crystal, space group, system, functional, remark, weakest principal silicon-29 hyperfine coupling [MHz], median-magnitude eigenvalue of A(²⁹Si) [MHz], largest-magnitude principal value of the ²⁹Si hyperfine tensor [MHz]
diamond cubic elemental silicon, #227, "substitutional Ni (Ni_Si), charge -2, spin 1, about C3v symmetry, nucleus: Si with 4 Si at 2.33 to 2.36 Å, 3.75 Å from the atom with the most spin, mean of 3 alike", hybrid DFT (HSE06), the isotropic part lacks core polarization, -8.91, -8.99, -13.3